Computed values

fluorite AuAl2(110) roughened by 0.5 monolayer of its own atoms on random lattice sites, sample-averaged (N = 2), 153 Å² surface area per cell / PBEsol+SOC + Boltzmann transport (remark: the same calculation in r2SCAN missed its lab check on pure metals; the bare face reconstructs in this cell) / diffuseness 1 - p of electron scattering (share of drift momentum lost, 0 if specular) 0.813 / added resistivity times thickness per surface of a thick film (averaged over current directions) 16.21 μΩ cm nm / added resistivity times thickness per surface of a thick film (current along [1-10]) 18.34 μΩ cm nm / added resistivity times thickness per surface of a thick film (current along [001]) 14.07 μΩ cm nm
parallel bilayer InSe with AbbA BccB stacking, anion sites in capitals, lowest plane first, at a biaxial strain of -1% / rev-vdW-DF2 (remark: not checked against measurements) / electrostatic potential step (vacuum above minus below) -13.7 mV / interlayer shear mode of rigid layers 12.7 cm-1 / interlayer breathing mode of rigid layers 23.0 cm-1 / mean electrostatic potential at the upper layer's atoms minus the lower's -13.5 mV
NiSi2 (Fm-3m), Be_{Ni} / GGA-PBEsol (remark: not checked against measurements) / isotropic principal value of the elastic dipole (positive if it expands the crystal) 1.2 eV
SiHI2 adsorbed on the silicon-terminated (112) face of tetragonal MoSi2 already covered with 12.1 oxygen atoms per square nanometer, periodic surface cell of 1.24 square nanometres / rev-vdW-DF2 (remark: the surface itself rearranges; the layer has a lower arrangement that the search missed; may include a further rebuilding of the surface) / net Bader charge on the adsorbate -0.02 e / work function change on adsorption -0.46 eV / highest harmonic wavenumber of the adsorbate 2126 cm-1